Computed values

- MgW in Cmmm, silver on the magnesium site (AgMg), under -1% of biaxial strain in the (010) plane, 1 in 18: PET-OMat-S (machine-learned potential) substitution energy E_sub 0.0 eV
- Na3LiCr2O8 in Amm2: GGA-PBEsol (remark: doubtful) electron effective mass 4.41 m₀